Calculated properties

We ran HSE06 on r2SCAN+rVV10 geometries on polar orthorhombic (Pca21) Hf0.75Zr0.25O2 with Ti on 3.12% of the cation sites (stress-free, one quasi-random Hf23Zr8TiO64 cell, lowest unconstrained path found for polarization reversal in 32 formula units) (remark: not checked against measurements) and found that its ferroelectric switching barrier is 68.3 meV per formula unit.

We ran optB88-vdW//rev-vdW-DF2 on adsorbed CH3CH(CH3)OH → adsorbed CH3C(CH3)OH + adsorbed H on Ru(0001) bearing 1.9 adsorbed chd per nm² (1.59 nm² cell, chd: 1,3-cyclohexadiene) (remark: the same calculation in rev-vdW-DF2 missed its lab check on clean surfaces' barriers; any barrier to entering the layer is left out) and found that its ETS − E(gas-phase reactant) is 0.06 eV.

When C on Si's site in beta-Si3N4 (P63/m) (net spin 0 μB at charge 0 and 1 μB at charge -1) is calculated with HSE06 + one-dimensional multiphonon theory (remark: one charge is never the lowest (negative U); the carrier changes its orbital on the way; from an extrapolated curve; such values missed their lab check badly, and real capture can be far faster), the direct MPE electron capture cross section at 300 K (initial charge 0) is 8.8e-16 cm², the direct MPE electron capture cross section at 150 K (initial charge 0) is 6.7e-16 cm², the direct MPE electron capture cross section at 450 K (initial charge 0) is 1.3e-15 cm², the electron trapping coefficient at 300 K via direct multiphonon emission, trap charge state 0 prior to capture is 1.2e-08 cm³/s and the apparent activation energy for thermally activated electron capture, from σn(T) near 300 K, capture at charge 0 is 0.02 eV.

When Sc incorporated on the Al sublattice in corundum (aluminium oxide) (most stable configuration of each charge state) is calculated with r²SCAN (remark: not checked against measurements), the ε(0/-1) − Ev is 6.87 eV, the pressure dependence of the (0/-1) level above EV, d(ET − EV)/dP is 17 meV/GPa and the pressure coefficient of the (0/-1) transition level relative to the conduction band, as depth below the CBM is 33 meV/GPa.